First-principles data

formula, space group, functional, remark, ΔE_f [eV/atom], measured
In8GeSiO16, P-1, DFT-PBE, doubtful: it includes the strain energy of another functional's geometry, -1.6, -
CsCNTe, Pnma, RPBE, doubtful: it includes the strain energy of another functional's geometry, -0.2, -
CsCl-type MgPd, -, r2SCAN+SOC, doubtful: it includes the strain energy of another functional's geometry, -0.7, -
rutile-type tungsten dioxide, -, r2SCAN+rVV10, doubtful: it includes the strain energy of another functional's geometry, -2.1, WO2 (P21/c): formation enthalpy = -570 kJ/mol (298 K)
NaNbO3, Amm2, DFT-PBE, doubtful: it includes the strain energy of another functional's geometry, -2.6, "NaNbO3 (orthorhombic, Pbcm): formation enthalpy = -1287 kJ/mol (298 K)"
ScCoGa5, P4/mmm, MACE-MPA-0 (machine-learned potential), -, -0.5, -
Ga3Al2Sb5, R3m, revPBE+D3(BJ), doubtful: the cell isn't fully relaxed, -0.1, -
O6ReW, "P4/mmm, tetragonal", DFT-PBEsol, -, -1.9, -